r2SCAN+rVV10 with HSE06 band edges run on 3R-MoS2 in R3m, interstitial Ti, in the growth that favours it most, with chemical potentials relative to the elements of -1.96 eV for Ti (remark: a lower state may be missing; an unsure finite-size correction; not checked against measurements) finished: formation energy with Fermi level at valence band top (charge +3) = 0.86 eV
ωB97M-V//ωB97X-D3(BJ) run on the product complex of the gas-phase ligand exchange ZnCl2 + AlH3 → ZnHCl + AlH2Cl, singlet (remark: not checked against measurements) finished: enthalpy at 298 K relative to the separated reactants = -163.3 kJ/mol
r2SCAN+rVV10 run on clean Si(001)-2×1, strained by +1.5% in its plane, reaction SiH2Cl2(g) → SiHCl2* + H* (dissociative adsorption) at the two atoms of one dimer (bare Si and bare Si), 2.44 nm² cell (remark: not checked against measurements) finished: adsorption energy before reaction (negative if bound) = -0.40 eV, reaction energy (from the separated reactants to the product) = -2.42 eV
r2SCAN-D4//ωB97X-D3(BJ) run on the gas-phase ligand exchange Al(CH3CH(CH3)O)(CH3)2 + SiH3N(CH3)2 → Al(N(CH3)2)(CH3)2 + SiH3OCH(CH3)2 (remark: not checked against measurements) finished: reaction enthalpy at 298 K = 4.9 kJ/mol
r2SCAN ΔSCF on r2SCAN+rVV10 geometries run on bare W(110) slab, surface W atom (bonded to H and 10 W, and to 2 B of the adsorbate; 0.1 Å above the adsorbate-free surface's top heavy atom) beside reacted B2H6 (split into BH3 (on W), BH2 (on W) and H (on W)), coverage 0.88 per nm² (remark: its lab check passed, but had no case like this; other products may be lower) finished: core-level W 4f7/2 binding energy (from the Fermi level, calibrated to one measured line) = 31.38 eV, core-level W 4f7/2 binding-energy shift (relative to the substrate's own line) = -0.02 eV, initial-state part of the W 4f7/2 shift (relative to the substrate's own line) = 0.05 eV, final-state (screening) part of the W 4f7/2 shift (relative to the substrate's own line) = -0.07 eV
r²SCAN run on amorphous In-Ga-Zn oxide (In:Ga:Zn = 5:1:6), O atom (neighbours Zn at 1.88 Å (which has 4 O), In at 2.02 Å (5 O), In at 2.12 Å (6 O); 3.77 Å from the defect) at an O vacancy holding one H (charge +1; as H on metal; the missing O was bonded to 1 In, 1 Ga and 2 Zn; nearest metals Zn at 1.9 Å, In at 2.0 Å, Ga at 2.9 Å, Zn at 3.5 Å and Zn at 3.6 Å) (remark: such values missed their lab check; a learned potential made the glass; includes a lasting rearrangement of the glass; the sign means little, as η is near 1) finished: quadrupole coupling C_Q of ¹⁷O = 4.19 MHz, field-gradient asymmetry η = 0.91
B2GP-PLYP-D3(BJ)//ωB97X-D3(BJ) run on gas-phase CO⁺ formation via e⁻ + MnBr(CO)3 → MnBr(CO)2 + CO⁺ + 2e⁻ (remark: not checked against measurements; spin-contaminated) finished: thermochemical threshold energy at 0 K = 15.79 eV
HISS run on ordinary Ge–Ge bond in the vicinity of the interface of nitrided GeO2 with (001) germanium, 1.1 Å into the Ge from interface 2, total charge 0, reaction: among the atoms of Ge-Ge + HF, a step that breaks Ge-Ge and F-H and forms Ge-H, Ge-H and Ge-F (remark: one path at one site in one model; a more direct path may be much lower; not checked against measurements) finished: energy of the transition state relative to the neutral site alone and HF in the gas = 2.20 eV
r²SCAN run on amorphous InGaZnO4 (cooled at 270 K/ps), Zn atom (with a share of the trapped electrons; neighbours O at 1.98, 2.12 and 2.14 Å; nearest metal Zn at 2.57 Å; 1.67 Å from the defect) at an O vacancy (charge 0; the missing O was bonded to 1 In and 2 Zn; nearest metals Zn at 1.7 Å, Zn at 1.7 Å, In at 2.5 Å, Ga at 3.6 Å and Zn at 3.6 Å) (remark: a learned potential made the glass) finished: gain of s electrons in the atom's sphere (relative to the same atom without the defect) = 0.06
HSE06-D3(BJ)//r2SCAN+rVV10 run on a-Al2O3 with a surface OH coverage of 7.2 per nm², reaction SiHCl3 → SiHCl2* + Cl*, 1.11 nm² cell (remark: r2SCAN+rVV10 missed its lab check on barriers; one patch of a glass that a learned potential made; other bonds change too; the slab has a lower form) finished: transition-state energy (relative to the separated reactants) = -0.95 eV
HSE06 on r2SCAN+rVV10 geometries run on unsupported (001) nanosheet comprising 6 cationic layers of orthorhombic Pca21-HfO2, polar axis c, at -1.5% biaxial strain, with 1 × (OH⁻ added on the positive face and H⁺ added on the negative face) per 25 Å² cell (remark: not checked against measurements) finished: surface energy (mean of both faces, relative to the equally strained crystal and free H2O at 0 K) = 1.29 J/m², energy relative to the bulk monoclinic (P21/c) phase without strain and free H2O at 0 K = 438.7 meV per cation, energy of the equally strained crystal that it was cut from relative to the bulk monoclinic (P21/c) phase without strain = 98.6 meV per cation
PBEsol run on Ta_n cluster (n = 4) adsorbed on a 1T-phase HfS2 monolayer, lowest form found, unreacted with the surface (remark: the same calculation in r2SCAN+rVV10 missed its lab check; a much lower form may have been missed; rests on an intact structure that is metastable against reacting with the surface) finished: energy to detach one atom as an isolated adatom = 1.14 eV
HSE06 run on 4H-carborundum, B dopant on a C site (B_{C}), 4H polytype, charge 0, spin 1/2, on the quasi-cubic site of C, about C1 symmetry, nucleus: B with 4 Si at 1.92 to 1.99 Å, part of the defect and with the most spin finished: quadrupole coupling eQVzz/h of ¹¹B = 2.04 MHz, field-gradient asymmetry η = 0.16, net spin on the atom (in its Voronoi cell) = 0.326 electrons, net s spin on the atom (in its PAW sphere) = 0.009 electrons, net p spin on the atom (in its PAW sphere) = 0.188 electrons
PBE0-D3(BJ)/SMD//B3LYP-D4 run on aqueous cleavage of the Si-O bond of Si(OSi(OH)3)(OH)2-OSi(OH)3 (a cluster model of SiO2) by H3PO4, 3 further explicit waters, etchant at 1 mol/L, associative path (remark: this method missed its lab check) finished: Gibbs energy of the reactant complex relative to the separated reactants (25 °C) = -1.4 kJ/mol, Gibbs energy of the first transition state relative to the separated reactants (Si-O forms, 25 °C) = 58.8 kJ/mol, Gibbs energy of the intermediate relative to the separated reactants (adduct, 25 °C) = 50.3 kJ/mol, Gibbs energy of the second transition state relative to the separated reactants (Si-O breaks and H transfer, 25 °C) = 59.3 kJ/mol, Gibbs energy of the product complex relative to the separated reactants (25 °C) = 10.0 kJ/mol
LDA run on wz-Ga0.75Sc0.25N with O impurities on 6.25% of anion lattice sites, compensated by vacancies on 2.08% of cation lattice sites, stress-free, one quasi-random Ga35Sc12N45O3 cell (remark: not checked against measurements) finished: lattice constant a = 3.240 Å, lattice constant c = 5.146 Å
scalar-relativistic PBE0 run on pair of neutral Ti and Ta atoms in vacuum, lowest electronic state found, head-on collision, by centre-of-mass energy (remark: not checked against measurements) finished: distance of closest approach (at 300 eV) = 0.835 Å, distance of closest approach (at 1000 eV) = 0.618 Å, distance of closest approach (at 3000 eV) = 0.4426 Å